Calculated properties

Crystal & Space group & System & Functional & Remark & Conduction-band effective mass [m_e] & experimental value \\
\hline
GeSi₅C₆ & P3m1, trigonal & +1.5% uniaxial strain along [11-20] & GLLB-SC & - & 0.46 & - \\
GaScIn₂N₄ & Cm, monoclinic & - & LAK & - & 0.17 & - \\
RbBe2BO3F2 & R32 & -2% uniaxial strain along [0001] & DFT-LDA & - & 0.54 & - \\
W₃MoS₈ & P-6m2, hexagonal & -1.2% biaxial strain in the (0001) plane & GFN1-xTB (tight binding) & - & 0.99 & - \\
Cu₂WS₂Se₂ & - & 2D sheet, -1.6% biaxial strain in its plane & GLLB-SC & - & 1.16 & - \\
Cs₂Pb₂Cl₃Br₃ & Pmmm, orthorhombic & +1.6% uniaxial strain along [010] & DFT (PBEsol) & - & 0.20 & - \\
Ta3VO10 & Pm & -0.8% biaxial strain in the (001) plane & DFT (PBE) & - & 2.77 & - \\
Pb2SnTiO6 & P4/mmm & - & DFT (PBE) & doubtful & 0.72 & - \\
Sn₂WSiO₈ & R3m, rhombohedral & - & r2SCAN meta-GGA & - & 0.70 & - \\
Sn₂ZrPbO₆ & Fm-3m, cubic & - & DFT (PBE) & - & 0.26 & - \\
Ge₄SSe₂Te & Pm, monoclinic & -1.5% uniaxial strain along [010] & DFT-LDA & - & 0.25 & - \\
C₁₁Si & Cm, monoclinic & - & r2SCAN meta-GGA & - & 0.61 & - \\
In₂AlN₃ & Cmc2₁, orthorhombic & -2.4% biaxial strain in the (100) plane & revPBE+D3(BJ) & - & 0.15 & - \\
Ba2YInSe5 & Cmc21 & +0.5% biaxial strain in the (001) plane & DFT (PBEsol) & - & 0.20 & - \\
titania (TiO₂) & Fm-3m, cubic & on the lattice of ZrO2 & DFT (PBE) & - & 0.95 & unstrained TiO2 (anatase, I41/amd): electron mass = 1 m_e (approximate) \\
Sn₃S₄Se₂ & Cm, monoclinic & - & DFT-LDA & doubtful & 0.31 & - \\